First-principles data

Formula & Case & Functional & Remark & ¹⁷O quadrupolar coupling constant C_Q [MHz] \\
\hline
amorphous In-Ga-Zn oxide (In:Ga:Zn = 1:1:4) & O atom (bonded to 1 In, 2 Ga and 1 Zn at 1.86 to 2.17 Å), defect-free, quenched sample 6 & LAK on r²SCAN geometries & such values missed their lab check; a learned potential made the glass & -2.14 \\
amorphous In-Ga-Zn-O (In:Ga:Zn = 2:1:2) & O atom (bonded to 1 In, 1 Ga and 2 Zn at 1.87 to 2.22 Å), defect-free, quenched sample 7 & r²SCAN with semicore states & such values missed their lab check; a learned potential made the glass & -4.06 \\